Calculated properties

According to rVV10, YBr2Cl (P1) (on the lattice of ScBr2Cl) has a lowest zone-centre optic mode frequency (negative when imaginary) of 51.31 cm-1.